First-principles data

amorphous InGaZnO4 (cooled at 3 K/ps), O atom (bonded to 1 In, 1 Ga and 1 Zn; 3.90 Å from the defect) at interstitial H (charge -1; as H on metal; nearest metals In at 1.8 Å, Ga at 2.1 Å, Ga at 2.6 Å, Ga at 2.8 Å and Ga at 2.8 Å); DFT-r2SCAN (remark: not checked against measurements; a learned potential made the glass; usually not the lowest form at this charge; includes a lasting rearrangement of the glass; without the cell's charged background, about 0.2 eV higher per unit of positive charge; with the core hole its sign may differ); O 1s binding energy shift in the initial-state approximation, relative to the O mean in the pristine film -0.39 eV; defect-induced initial-state shift in the O 1s binding energy of the same atom -0.12 eV
H-terminated Si(001)-(2×1), reaction Si2H6(g) + H* → Si2H5* + H2(g) (exchange with a surface group; the molecule's Si atom gives one of its own H atoms to the leaving group, and takes the surface's) at a surface Ge atom next to Si, 2.36 nm² simulation cell; rev-vdW-DF2//r2SCAN+rVV10 (remark: not checked against measurements); ΔE_ads before reaction (negative if bound) -0.35 eV; energy of reaction between isolated reactants and isolated products -0.49 eV; pre-desorption reaction energy, from separated reactants to adsorbed products -0.54 eV; desorption energy of the gaseous product 0.05 eV
a free-standing (001) film of 6 cation layers cut from β (C2/m) Ga2O3, indexed on a 12.2 × 3.0 × 5.8 Å cell, bare; r2SCAN+rVV10 (remark: not checked against measurements); mean cation–O bond length for 2-coordinate O at the surface 1.76 Å; average Bader charge of surface O_2c -1.22 e; mean cation–O bond length for 3-coordinate O at the surface 1.94 Å; average Bader charge of surface O_3c -1.25 e; mean cation–O bond length for 4-coordinate O at the surface 2.06 Å; average Bader charge of surface O_4c -1.30 e
interfacial Co in the Cu(111)/N-TiN(111) coincidence interface (N-terminated TiN), areal solute density 1/0.66 nm⁻², commensurate 4:3 surface cells, θ = 30°, ε(TiN) = -2.4%, -2.4%; DFT-PBEsol (remark: the same calculation in r2SCAN missed its lab check; an idealized interface, with no sites tried inside the TiN); ΔW_sep per solute atom (Rice-Wang), solute on the Cu fracture surface, negative for embrittlement 0.39 eV
Ir substituting for one Si atom at a depth of 2.5 Å in Ni/Si-terminated NiSi(111), Ir relaxes to an off-site position, axes chosen so that b < a < c; r2SCAN+rVV10 on rescaled rev-vdW-DF2 geometries (remark: the same calculation in rev-vdW-DF2 missed its lab check on pure metals; a whole plane shifted sideways, so it may depend on the slab's size); Ir_Si defect formation energy with chemical potentials from solid Ir and solid Si 1.43 eV; segregation energy ΔE_seg referenced to a like site 4.9 Å beneath the surface (negative values favour this site) -0.74 eV
S-doped Σ17(530)[001] symmetric tilt grain boundary in bcc Mo, interstitial solute, areal density 1.15 nm⁻²; DFT-r2SCAN; minimum S-Mo internuclear distance 2.27 Å; sulfur solute charge by Bader partitioning -1.33 e; expansion normal to the boundary relative to the clean boundary 0.13 Å
alpha-Al2O3 (R-3c), Sn on Al's site, charge 0, spin 1/2, about C3 symmetry, nucleus: Al with 6 O at 1.85 to 1.97 Å, 3.67 Å from the atom with the most spin, mean of 3 alike; PBEsol on HSE06 geometries (remark: this charge is never the stable one; the isotropic part lacks core polarization); isotropic hyperfine parameter a for ²⁷Al 5.01 MHz; ²⁷Al dipolar hyperfine coupling b (A∥ = a_iso + 2b) 0.31 MHz
clean Cu(111) vs. methylated amorphous SiO2 as a proxy for SiOCH, with Si-CH3 and OH densities of 2.8 and 1.4 nm⁻², initial uptake of RuO4 after the inhibitor diethyl sulfide (100 Pa; a layer with a one-molecule gap in each cell wherever it stays), under 10 Pa of precursor; transition-state theory on r2SCAN+rVV10 (no better than guessing on published processes) (remark: this method missed its lab check on sticking probabilities; first steps on ideal surfaces, not a film's selectivity; one patch of a glass that a learned potential made; the slab may have a lower form; this approach missed its lab check on selectivity; uptake on Cu(111) is rough; uptake on SiOCH may be too low); log10(R_Cu(111)/R_SiOCH) for uptake at 150 °C 13.2; log10(R_Cu(111)/R_SiOCH) for uptake at 250 °C 11.5; log10(R_Cu(111)/R_SiOCH) for uptake at 350 °C 10.2
dissociation of adsorbed CH3CHCH into adsorbed CH2CHCH and an adsorbed H atom on Si-terminated PtSi(011) (axes b < a < c); rev-vdW-DF2 (remark: this method missed its lab check); reaction barrier measured from the adsorbed reactant 0.83 eV
YRh5 (P6/mmm), r2SCAN-optimized geometry; r2SCAN+SOC + Boltzmann transport with a constant mean free path (remark: the same calculation in r2SCAN missed its lab check); ordinary RH at 295 K (H ∥ a, low-field limit, negative if electron-like) 0.708 ×10⁻¹⁰ m³/C; weak-field ordinary Hall constant at 295 K for a c-axis field (positive if hole-like) 0.965 ×10⁻¹⁰ m³/C; 295 K ordinary Hall coeff. (low field, avg. over directions, − for electrons, + for holes) 0.794 ×10⁻¹⁰ m³/C
reaction SnCl2(OH)(g) + e⁻ → SnCl2⁺(g) + OH⁻(g) + e⁻; CCSD(T)//ωB97X-D3(BJ) (remark: not checked against measurements); thermochemical threshold Eth(0 K) 10.07 eV
cleavage of chlorine from surface-bound SiClI3, with SiI3 and Cl both staying adsorbed, on tetragonal MoSi2(112) terminated by silicon; harmonic transition-state theory on rev-vdW-DF2 (remark: this method missed its lab check on barriers; an adsorbate has partly split; the barrier may be far too high, as the path may not begin at the reactant's lowest pose; DFT didn't follow the whole path; an earlier saddle may be higher); log10 k_fwd (s⁻¹) at 200 °C 3.0; log10 k_fwd (s⁻¹) at 300 °C 4.6; log10 k_fwd (s⁻¹) at 400 °C 5.7
ZrCo2Si2 (I4/mmm), (110)-oriented single crystal, current in the (110) plane at 90° to [1-10], completely diffuse boundary scattering at the surfaces; r2SCAN + a Boltzmann size-effect model (remark: not checked against measurements; its bulk resistivity comes from a calculation that missed its lab check); square-wire resistivity at 295 K and 5 nm linewidth 20.6 μΩ cm; square-wire resistivity at 295 K and 10 nm linewidth 14.1 μΩ cm; square-wire resistivity at 295 K and 20 nm linewidth 10.7 μΩ cm
one H2 molecule on free-standing monolayer 1H-MoS2 with two S vacancies, one in each face and as close as they can be, at the transition state for passing through; r2SCAN+rVV10 (remark: the gas bonds to the opening on its way, and may stay there; the molecule splits and forms again on the way; the molecule can also react with the sheet); max. harmonic vib. freq. of the guest (frozen host) 3656 cm-1; ω_harm of the guest (2nd highest mode, fixed sheet) 992 cm-1; 3rd highest harmonic vibrational frequency of the guest (sheet fixed) 595 cm-1; 4th highest normal-mode frequency of the guest in the harmonic, frozen-sheet approximation 524 cm-1; 5th highest normal-mode frequency of the guest in the harmonic, frozen-sheet approximation 429 cm-1; ν_imag along the path (sheet atoms frozen) 659 cm-1
polar Pca2₁ Hf0.5Zr0.5O2 containing La on 6.25% of cation sites together with compensating O-site vacancies on 1.56% of O sites, (111) film, εxx = εyy = -1%, single SQS cell (Hf15Zr15La2O63); DFT-PBEsol (remark: not checked against measurements); mean static dielectric constant at fixed strain 24.6; out-of-plane static dielectric constant at fixed strain 25.6; one third of the trace of the optical dielectric tensor 5.29; static dielectric constant along the long a axis at fixed strain 21.9; static dielectric constant along b at fixed strain 25.9; static dielectric tensor component ε33 at fixed strain, with 3 along the polar axis c 25.9
rhombohedral perovskite lanthanum aluminum oxide, Cu on the Al site, global-minimum configuration found for each charge state; DFT-r2SCAN (remark: rough, as the host's stress is far from linear; the supercell may bias an open shell's anisotropy; not checked against measurements); lowest eigenvalue of the elastic dipole tensor in charge state -1, with the Fermi level at the VBM (positive for lattice expansion) 8.5 eV; middle of the three eigenvalues of the elastic dipole P, charge state q = -1, Fermi level pinned at the VBM, P > 0 for expansion 10.9 eV; highest elastic dipole principal value for the defect with charge -1, Fermi level at the top of the valence band (expansion positive) 11.9 eV
bare ruthenium(0001), reaction HfCl4 → HfCl3* + Cl* at a full inhibitor layer of trichloro(propyl)silane (bound by Si(nPr)Cl3 → SiC3H7Cl* + 2 Cl*; 1.3 per nm²), cell footprint 1.57 nm², gas pressure set to 10 Pa; transition-state theory on optB88-vdW//r2SCAN+rVV10 (remark: not checked against measurements; a higher saddle may lie on the way; the inhibitors move aside, over an unknown barrier; the product can fall back, so it assumes a further step that takes 1 s; with estimated vibrations); log10 of the net rate per site in s⁻¹ at 150 °C, ignoring competing reactions 3.9; log10 of the net rate per site in s⁻¹ at 250 °C, ignoring competing reactions 3.5; log10 of the net rate per site in s⁻¹ at 350 °C, ignoring competing reactions 3.1
gas-phase dissociation SiH2(tBu)⁺ → SiH(tBu)⁺ + H; ωB97M-V//ωB97X-D3(BJ) (remark: not checked against measurements); 0 K dissociation energy 3.82 eV
the second transition state in the aqueous cleavage of the Sn-O bond of Sn(OH)3-OSn(OH)2CH3 (a cluster model of a tin-oxo resist) by HCl, 3 further explicit waters, etchant at 1 mol/L, its parts already together, a path on which the metal first binds the new group; at this point: Sn-O breaks; B3LYP-D4/C-PCM; Sn–O distance to the leaving group 3.040 Å; modulus of the imaginary frequency ωi 70 cm-1
H⁻ formation from gas-phase SrH by electron attachment with loss of atomic Sr; B2GP-PLYP-D3(BJ)//ωB97X-D3(BJ) (remark: not checked against measurements); thermochemical threshold Eth(0 K) 1.08 eV
amorphous SiO2 with 4.1 OH per nm², N atom (in C4H12NSi; bonded to H, C and Si; accepting an H bond from O) of the adsorbed product of the step O-H* + SiH2(NHtBu)2 → O-SiH2(NHtBu)* + tBuNH2, coverage 0.69 per nm²; PBEsol ΔSCF on r2SCAN+rVV10 geometries (remark: not checked against measurements; one small patch, and a learned potential made the glass; the surface is metastable, as it has a lower form; the product may have lower forms); core-level N 1s binding-energy shift (relative to N bonded to H, C and Si in gaseous SiH2(NHtBu)2) 0.69 eV
MgF2 (110), reaction Mg* + 2 F* + HCOOH(g) → Mg vacancy + MgF(HCOO)(g) + HF(g) at a top Mg atom (originally bonded to 5 F), in-plane supercell area: 1.58 nm2; ωB97M-V//r2SCAN+rVV10 (remark: r2SCAN+rVV10 missed its lab check on which materials etch); overall reaction energy, normalized per atom removed 5.52 eV
α-SnO (P4/nmm), interstitial P; DFT-HSE06; P–Sn nearest-neighbour bond length for charge -1 2.31 Å
gaseous Al(O2CH)2, name: bis(formato)aluminium; binary-encounter-Bethe (BEB) theory on Hartree-Fock orbitals with an ωB97M-V threshold (remark: not checked against measurements); total electron-impact ionization cross section at 8 eV 0.0985 Å²; total electron-impact ionization cross section at 10 eV 0.475 Å²; total electron-impact ionization cross section at 12 eV 0.795 Å²; total electron-impact ionization cross section at 15 eV 1.37 Å²; total electron-impact ionization cross section at 20 eV 3.03 Å²; total electron-impact ionization cross section at 30 eV 6.33 Å²